DFT (r2SCAN) gives hydrogen at an interstitial site neighboring a native oxygen interstitial in alpha-quartz silica [No. 154] (charge 0, C1 symmetry, atom: the defect's H, with 1 O as neighbours) an ω<sub>E</sub> (stiffest axis, all other atoms clamped) of 3432 cm-1, an Einstein-oscillator wavenumber ν̃_E for one atom vibrating along its second-stiffest axis in an otherwise rigid lattice of 976 cm-1 and a lowest vibrational wavenumber from the single-atom partial Hessian (all other atoms frozen) of 734 cm-1.
optB88-vdW//r2SCAN+rVV10 predicts that methoxo(methyl)bis(methylcyclopentadienyl)hafnium adsorbed on a full inhibitor layer of pyridine (bound by pyridine → C5H4N* + ½ H2; 4.7 per nm²), less one molecule per cell, on bare W(110) (1.48 nm² cell) (remark: not checked against measurements; the reference layer relaxed to a lower form) has an E<sub>ads</sub> of the molecule (negative = bound) of -1.07 eV.